Calculated properties

NaDyS2 (space group R-3m, no. 166) by r²SCAN => area fraction of the most intense Raman line in per cent 69
α-aluminium oxide (space group R-3c, no. 167) by r²SCAN => area fraction of the most intense Raman line in per cent 49, scattering efficiency of the strongest Raman line 2.5 ×10⁻⁹ per cm per sr, sum of the scattering efficiencies of all Raman lines 5.2 ×10⁻⁹ per cm per sr